{"formula": "GeSb₂Te₄", "sg": "R3m", "case": "+2.4% [112̄0] uniaxial strain, lateral dimensions fixed", "xc": "rev-vdW-DF2", "computed minimum direct band gap [eV]": 0.250}